Computed values

Calculations on an O-vacancy complex in cubic diamond (C) (net spin 0 μB at charge +2 and 1 μB at charge +1) with HSE06 + one-dimensional multiphonon theory (remark: may be a broken-symmetry spin state; such values missed their lab check badly, and real capture can be far faster) yield a σp (direct multiphonon, 300 K, q = +1) of 2.4e-19 cm², a σp (direct multiphonon, 150 K, q = +1) of 2.8e-20 cm², a σp (direct multiphonon, 450 K, q = +1) of 6.6e-19 cm², a Cp (300 K, direct multiphonon capture, defect charge q = +1 before capture) of 3.6e-12 cm³/s and an activation energy of the hole capture cross section near 300 K for charge state +1 of 0.07 eV.
Calculations on a Si-on-C antisite neighboring a F interstitial in 4H-SiC (space group P6_3mc, #186) (on the quasi-cubic site of C, net spin 0 μB at charge +3 and 1 μB at charge +2) with r2SCAN + one-dimensional multiphonon theory with HSE06 coupling (remark: one charge is never the lowest (negative U); the carrier changes its orbital on the way; the repulsion is overstated; such values missed their lab check badly, and real capture can be far faster) yield a σp (direct multiphonon, 300 K, q = +2) of 1.2e-22 cm².
Calculations on O-site C neighboring O-site F in α-quartz SiO2 (net spin 0 μB at charge +1 and 1 μB at charge 0) with HISS + one-dimensional multiphonon theory with HSE06 coupling (remark: depends on where the coupling is taken; such values missed their lab check badly, and real capture can be far faster) yield a σp (direct multiphonon, 300 K, q = 0) of 1.3e-16 cm².
Calculations on Si-site B neighboring Si-site C in beta-Si3N4 (net spin 1 μB at charge 0 and 0 μB at charge -1, in a metastable form at charge -1) with r2SCAN + one-dimensional multiphonon theory with HSE06 coupling (remark: the pair isn't bound at some charges; from an extrapolated curve; near or past the s-wave limit, so it only shows fast capture; such values missed their lab check badly, and real capture can be far faster) yield a σp (direct multiphonon, 300 K, q = -1) of 1.5e-13 cm².
With r2SCAN + one-dimensional multiphonon theory with HSE06 coupling, we obtain for Ti-site Tc in rutile TiO2 (net spin 2 μB at charge +1 and 3 μB at charge 0) (remark: depends on the cell's size; the host also self-traps holes; from an extrapolated curve; depends on where the coupling is taken; such values missed their lab check badly, and real capture can be far faster) a σp (direct multiphonon, 300 K, q = 0) of 6.8e-19 cm².
With HISS + one-dimensional multiphonon theory with HSE06 coupling, we obtain for Al-site La neighboring an O vacancy defect in alpha-Al2O3 (net spin 1 μB at charge +1 and 0 μB at charge 0) (remark: other routes probably dominate; such values missed their lab check badly, and real capture can be far faster) a direct non-radiative multiphonon capture cross-section for electrons at 300 K, defect initially in charge state +1 of 5.4e-22 cm².
Calculations on Al on Sc's site in cubic Sc2O3 (space group Ia-3) (on the Sc site with 6 O neighbours at a mean 2.12 Å, net spin 1 μB at charge +1 and 0 μB at charge 0, in a metastable form at charge +1) with HSE06 + one-dimensional multiphonon theory (remark: from an extrapolated curve; such values missed their lab check badly, and real capture can be far faster) yield a σp (direct multiphonon, 300 K, q = 0) of 2.4e-16 cm², a σp (direct multiphonon, 150 K, q = 0) of 8.5e-17 cm², a σp (direct multiphonon, 450 K, q = 0) of 5.2e-16 cm², a Cp (300 K, direct multiphonon capture, defect charge q = 0 before capture) of 1.1e-09 cm³/s and an activation energy of the hole capture cross section near 300 K for charge state 0 of 0.05 eV.
Calculations on O-site F neighboring a Ga vacancy defect in β-Ga2O3 (on the Ga site with 4 O neighbours at a mean 1.84 Å and the O site with 3 Ga neighbours at a mean 1.91 Å, net spin 1 μB at charge -1 and 0 μB at charge -2, in a metastable form at charge -1) with DD-r2SCAN + one-dimensional multiphonon theory with HSE06 coupling (remark: such values missed their lab check badly, and real capture can be far faster) yield a direct non-radiative multiphonon capture cross-section for electrons at 300 K, defect initially in charge state -1 of 2e-22 cm².
Calculations on Pt on Zr's site in monoclinic ZrO2 (space group P21/c) (net spin 2 μB at charge +2 and 1 μB at charge +1) with DD-r2SCAN + one-dimensional multiphonon theory with HSE06 coupling (remark: the same atoms are lower as another defect; the carrier changes its orbital on the way; the host also self-traps holes; from an extrapolated curve; other routes probably dominate; such values missed their lab check badly, and real capture can be far faster) yield a σp (direct multiphonon, 300 K, q = +1) of 3.7e-19 cm².
Calculations on In-site Ga neighboring an In vacancy defect in c-In2O3 (on the In site with 6 O neighbours at a mean 2.19 Å and the In site with 6 O neighbours at a mean 2.19 Å, net spin 1 μB at charge 0 and 0 μB at charge -1) with DD-r2SCAN + one-dimensional multiphonon theory with HSE06 coupling (remark: the host also self-traps holes; from an extrapolated curve; other routes probably dominate; such values missed their lab check badly, and real capture can be far faster) yield a σp (direct multiphonon, 300 K, q = -1) of 7.4e-17 cm².
With DD-r2SCAN + one-dimensional multiphonon theory with HSE06 coupling, we obtain for Mg on Zn's site next to a vacancy of Zn in InGaZnO4 (space group P2/m) (with its cations ordered, net spin 1 μB at charge -1 and 0 μB at charge -2) (remark: one charge is never the lowest (negative U); the carrier changes its orbital on the way; from an extrapolated curve; near or past the s-wave limit, so it only shows fast capture; such values missed their lab check badly, and real capture can be far faster) a σp (direct multiphonon, 300 K, q = -2) of 1.1e-13 cm².
Calculations on As on Ga's site next to a vacancy of Ga in zinc-blende GaAs (space group F-43m) (net spin 0 μB at charge -1 and 1 μB at charge -2) with HISS + one-dimensional multiphonon theory with HSE06 coupling (remark: such values missed their lab check badly, and real capture can be far faster) yield a direct non-radiative multiphonon capture cross-section for electrons at 300 K, defect initially in charge state -1 of 6.2e-15 cm².